At the SCAN level, trigonal MoWCSi [P31m] (remark: doubtful: it includes the strain energy of another functional's geometry) shows an energy relative to the composition-weighted average of Mo2CSi and W2CSi in their P-6m2 forms of -4.700 meV atom⁻¹.
At the SCAN level, trigonal Mo4W2C3Si3 [P321] (remark: doubtful: it includes the strain energy of another functional's geometry) shows an energy relative to the composition-weighted average of Mo2CSi and W2CSi in their P-6m2 forms of -4.280 meV atom⁻¹.